{"compound": "Sb2TeS2", "space_group": "R-3m", "method": "r2SCAN+rVV10", "average QTAIM charge of Sb [e]": 1.03, "average QTAIM charge of Te [e]": -0.54, "average QTAIM charge of S [e]": -0.76}
{"compound": "SnPd2Ba2", "space_group": "Immm", "method": "r²SCAN", "average QTAIM charge of Ba [e]": 1.18, "average QTAIM charge of Pd [e]": -0.89, "average QTAIM charge of Sn [e]": -0.57}
{"compound": "Pd3NiTi2HfAs4", "space_group": "Pm", "method": "r²SCAN", "average QTAIM charge of Hf [e]": 1.73, "average QTAIM charge of Ti [e]": 1.48, "average QTAIM charge of Ni [e]": -0.08, "average QTAIM charge of Pd [e]": -0.49, "average QTAIM charge of As [e]": -0.78}
{"compound": "CuPt2Mn", "space_group": "P4/mmm", "method": "r²SCAN", "average QTAIM charge of Mn [e]": 1.05, "average QTAIM charge of Pt [e]": -0.67, "average QTAIM charge of Cu [e]": 0.30}
{"compound": "Nb3IrRb2O12", "space_group": "R-3m", "method": "r²SCAN", "average QTAIM charge of Rb [e]": 0.92, "average QTAIM charge of Ir [e]": 2.51, "average QTAIM charge of Nb [e]": 2.91, "average QTAIM charge of O [e]": -1.09}
{"compound": "NpBa3O6", "space_group": "C2/m", "method": "r2SCAN+U", "average QTAIM charge of Ba [e]": 1.58, "average QTAIM charge of Np [e]": 2.78, "average QTAIM charge of O [e]": -1.25}
{"compound": "PuAg3I2F6", "space_group": "C2/m", "method": "r2SCAN+U", "average QTAIM charge of Ag [e]": 0.53, "average QTAIM charge of Pu [e]": 2.93, "average QTAIM charge of I [e]": -0.25, "average QTAIM charge of F [e]": -0.67}
{"compound": "Mg2Th", "space_group": "Fd-3m", "method": "r²SCAN", "average QTAIM charge of Th [e]": -0.33}
{"compound": "InBa2KI6", "space_group": "R3", "method": "r2SCAN+rVV10", "average QTAIM charge of K [e]": 0.83, "average QTAIM charge of Ba [e]": 1.52, "average QTAIM charge of In [e]": 0.65, "average QTAIM charge of I [e]": -0.75}
{"compound": "WB2O6", "space_group": "C2/m", "method": "r2SCAN+rVV10", "average QTAIM charge of W [e]": 3.30, "average QTAIM charge of B [e]": 2.44, "average QTAIM charge of O [e]": -1.36}
{"compound": "AlNiTa2", "space_group": "P4mm", "method": "r²SCAN", "average QTAIM charge of Ta [e]": 0.19, "average QTAIM charge of Ni [e]": -1.51, "average QTAIM charge of Al [e]": 1.12}
{"compound": "NiCa2Si", "space_group": "Amm2", "method": "r²SCAN", "average QTAIM charge of Ca [e]": 1.33, "average QTAIM charge of Ni [e]": -1.37, "average QTAIM charge of Si [e]": -1.28}
{"compound": "MnAl12", "space_group": "Im-3", "method": "r²SCAN", "average QTAIM charge of Mn [e]": -1.97, "average QTAIM charge of Al [e]": 0.16}
{"compound": "Sr2Au", "space_group": "Pnnm", "method": "r²SCAN", "average QTAIM charge of Sr [e]": 1.16, "average QTAIM charge of Au [e]": -2.31}
{"compound": "IrNb6Ta", "space_group": "Pm-3", "method": "r²SCAN", "average QTAIM charge of Ta [e]": -0.50, "average QTAIM charge of Nb [e]": 0.46, "average QTAIM charge of Ir [e]": -2.24}
{"compound": "InAuPt2Ba8", "space_group": "P2/m", "method": "r²SCAN", "average QTAIM charge of Ba [e]": 0.96, "average QTAIM charge of Pt [e]": -1.94, "average QTAIM charge of Au [e]": -1.71, "average QTAIM charge of In [e]": -2.07}
{"compound": "FeV2Te4", "space_group": "C2/m", "method": "r²SCAN", "average QTAIM charge of Fe [e]": 0.74, "average QTAIM charge of V [e]": 1.12, "average QTAIM charge of Te [e]": -0.75}
{"compound": "IrRh2ScB", "space_group": "P4/mmm", "method": "r²SCAN", "average QTAIM charge of Sc [e]": 1.72, "average QTAIM charge of Rh [e]": -0.46, "average QTAIM charge of Ir [e]": -0.82, "average QTAIM charge of B [e]": 0.03}
{"compound": "PuMnKCl6", "space_group": "P-31c", "method": "r2SCAN+U", "average QTAIM charge of K [e]": 0.89, "average QTAIM charge of Mn [e]": 1.47, "average QTAIM charge of Pu [e]": 2.08, "average QTAIM charge of Cl [e]": -0.74}
{"compound": "C19H24Cl2N2O9", "space_group": "P1", "method": "r2SCAN+rVV10", "average QTAIM charge of C [e]": 0.12, "average QTAIM charge of H [e]": 0.13, "average QTAIM charge of O [e]": -1.06, "average QTAIM charge of N [e]": -1.21, "average QTAIM charge of Cl [e]": 3.29}
{"compound": "CuC32N8Cl16", "space_group": "C2/m", "method": "r2SCAN+rVV10", "average QTAIM charge of Cu [e]": 1.10, "average QTAIM charge of C [e]": 0.37, "average QTAIM charge of N [e]": -1.30, "average QTAIM charge of Cl [e]": -0.16}
{"compound": "Eu2Zn2P3", "space_group": "C2/m", "method": "r²SCAN", "average QTAIM charge of Eu [e]": 1.38, "average QTAIM charge of Zn [e]": 0.54, "average QTAIM charge of P [e]": -1.28}
{"compound": "Sn3InMg4Sr2", "space_group": "P-4m2", "method": "r²SCAN", "average QTAIM charge of Sr [e]": 1.38, "average QTAIM charge of Mg [e]": 1.43, "average QTAIM charge of In [e]": -1.28, "average QTAIM charge of Sn [e]": -2.40}
{"compound": "AgLi2Ge", "space_group": "R-3m", "method": "r²SCAN", "average QTAIM charge of Li [e]": 0.86, "average QTAIM charge of Ag [e]": -0.75, "average QTAIM charge of Ge [e]": -0.96}